r2SCAN+rVV10 predicts that C32H16GeI2N8 (P-1) has an energy separation between the two highest valence bands of 0.43 eV.
r2SCAN predicts that ordered Rb0.5K1.5CdSn (Pm) has an energy separation between the two highest valence bands of 0.50 eV.
r2SCAN gives Mg2O8Sn3 (P6_3mc) an energy separation between the two highest valence bands of 0.00 eV.
r2SCAN+rVV10 gives BaAgBr3 (C2/m) an energy separation between the two highest valence bands of 0.20 eV.
r2SCAN gives CuLaS2 (Pnma) an energy separation between the two highest valence bands of 0.00 eV.
r2SCAN+rVV10 predicts that FSe (P1) has an energy separation between the two highest valence bands of 0.51 eV.
r2SCAN+rVV10 gives FrTlSb (C2/m) an energy separation between the two highest valence bands of 0.01 eV.
r2SCAN predicts that FrO8Se2Sm (P-3) has an energy separation between the two highest valence bands of 0.00 eV.
r2SCAN gives K4W2O6S2·3H2O (C2/c) an energy separation between the two highest valence bands of 0.00 eV.
r2SCAN+rVV10 gives C9H13N5O6 (P-1) an energy separation between the two highest valence bands of 0.15 eV.
r2SCAN gives β-Cl3NY2 an energy separation between the two highest valence bands of 0.44 eV.
r2SCAN predicts that InLaLi2O4 (I-42m) has an energy separation between the two highest valence bands of 0.00 eV.
r2SCAN predicts that AuBaNpO6 (C2) has an energy separation between the two highest valence bands of 0.02 eV.
r2SCAN predicts that BaAlH5 (Pna21) has an energy separation between the two highest valence bands of 0.00 eV.
r2SCAN predicts that ordered Rb0.4Na0.6H (C2/m) has an energy separation between the two highest valence bands of 0.20 eV.
r2SCAN gives CaMg2Se3 (Immm) an energy separation between the two highest valence bands of 0.02 eV.
r2SCAN predicts that CsHfKO3 (Cmcm) has an energy separation between the two highest valence bands of 0.04 eV.
r2SCAN+rVV10 gives CsKS3Zr (C2/c) an energy separation between the two highest valence bands of 0.06 eV.
r2SCAN predicts that AlF6Rh (R-3) has an energy separation between the two highest valence bands of 0.01 eV.
r2SCAN+rVV10 gives ClHSZr (R3m) an energy separation between the two highest valence bands of 1.18 eV.
r2SCAN predicts that F7Na2Nb (C2/c) has an energy separation between the two highest valence bands of 0.00 eV.
r2SCAN predicts that Pb2ZnSi2O7 (P-421m) has an energy separation between the two highest valence bands of 0.12 eV.
r2SCAN gives K3O6Sb2Y (P-3m1) an energy separation between the two highest valence bands of 0.55 eV.
r2SCAN predicts that Bi2CaHfO6 (R3) has an energy separation between the two highest valence bands of 0.02 eV.